Simulation summary

When O1 Sc3 Sn1(100) surface in P4/mbm (12.3 Å thick film) is calculated with r2SCAN meta-GGA, the D(E) averaged from about 0.2 eV below to about 0.2 eV above E_F is 0.902 states/eV per atom.
When the (110) surface of Sc2HfPd3Ge3 in Amm2 (3.7 Å film) is calculated with r2SCAN meta-GGA, the D(E) averaged from about 0.2 eV below to about 0.2 eV above E_F is 0.500 states/eV per atom.
When Au2 Cu3 In1 in P-62m is calculated with HSE06 hybrid DFT, the D(E) averaged from about 0.2 eV below to about 0.2 eV above E_F is 0.279 states/eV per atom.
We ran HSEsol on LaNi2Ga in P63/mmc and found that its D(E) averaged from about 0.2 eV below to about 0.2 eV above E_F is 0.570 states/eV per atom.